| formula | space group | system | functional | d_min(P-Ni) [Å] | d_min(P-Al) [Å] | P–vacancy distance (vacancy on the nearest ideal Al site) [Å] |
|---|---|---|---|---|---|---|
| Ni-Al compound Ni2Al3 | P-3m1, No. 164 | P interstitial defect (P_i), energetically most favorable site, P dislodges Al and takes its place, 6 Ni and 4 Al around P, host Al moved off regular sites | r2SCAN | 2.24 | 2.65 | 0.33 |